Calculated properties

r2SCAN+rVV10 run on KAgZrTeSe2 [P21/m] finished: mean Bader basin volume V_Bader of K = 20.8 Å3, mean Bader basin volume V_Bader of Ag = 20.2 Å3, mean Bader basin volume V_Bader of Zr = 13.9 Å3, mean Bader basin volume V_Bader of Te = 39.8 Å3, mean Bader basin volume V_Bader of Se = 33.2 Å3
HSE06 hybrid DFT run on potassium tin fluoride (K₂SnF₈) [C2/m] finished: calculated direct band gap = 6.16 eV, calculated band-gap energy (incl. SOC) = 6.15 eV, calculated E_g^dir (with SOC) = 6.16 eV
r2SCAN meta-GGA run on yttrium platinum germanide (Y₂PtGe₆) [Cmce] finished: EFG tensor eigenvalue V_zz for Y = -3.38 ×10²¹ V/m², asymmetry parameter of the electric field gradient at Y = 0.38
r2SCAN meta-GGA run on Y2CdGe2 [P4/mbm] finished: mean atomic volume = 22.4 A^3/atom